DFT results

| Formula | Space group | Case | Method | Remark | Surface energy [J/m²] |
|---|---|---|---|---|---|
| bismuth gold telluride BiAuTe | C2/c, #15 | (010) surface | r2SCAN+rVV10 | - | 0.42 |
| Sn8Si4TeSe5S10 | P1 | (10-1) surface | r2SCAN+rVV10 | - | 0.20 |
| intermetallic Fe$_{3}$Ni (112) | P4/mmm, #123 | - | DFT-r2SCAN | - | 2.56 |
| molybdenum manganese boride Mo$_{2}$MnB$_{2}$ | P4/mbm, #127 | (210) surface | DFT-r2SCAN | - | 3.23 |
| intermetallic In$_{4}$Bi$_{3}$ (110) | I$\bar{4}$3d, #220 | - | DFT-r2SCAN | - | 0.36 |
| AgBeAuSiTe4 | I-4 | (101) surface | DFT-r2SCAN | - | 0.23 |
| lead oxide PbO | P4/nmm, #129 | (001) surface | DFT-r2SCAN | - | 0.07 |
| lead cadmium oxide Pb$_{3}$Cd$_{2}$O$_{8}$ | P6$_{3}$mc, #186 | (10$\bar{1}$0) surface | DFT-r2SCAN | - | 0.97 |
| AlMo3O8 | P-1 | (1-10) surface | DFT-r2SCAN | - | 1.56 |
| Al$_{2}$CO (110) | I$\bar{4}$2d, #122 | - | DFT-r2SCAN | - | 2.05 |
| AlAs$_{2}$GaSi$_{2}$ (01$\bar{1}$8) | P3m1, #156 | - | r2SCAN+rVV10 | may be polar | 1.16 |
| Na4ScAs | P4/nmm | (112) surface | DFT-r2SCAN | - | 0.35 |